Computed values

With TASK on r2SCAN geometries, we obtain for 4H-SiC (P63mc) with a substitutional Ti concentration of 1.3×10²¹/cm³ (2.78% of Si lattice sites) (neutral dopants periodically arranged on quasi-cubic sites (4 C neighbors, symmetry 3m), undoped lattice constants from r2SCAN, SOC omitted) (remark: not checked against measurements; another form is close in energy, and other methods may prefer it) a mean energy of the Ti d level in the conduction band (above the valence band edge) of 3.47 eV, a bottom of the Ti d level in the conduction band (above the valence band edge) of 2.85 eV, a top of the Ti d level in the conduction band (above the valence band edge) of 5.60 eV, a filling of the Ti d level in the conduction band of 0.0 % and a share on Ti of the Ti d level in the conduction band of 60 %.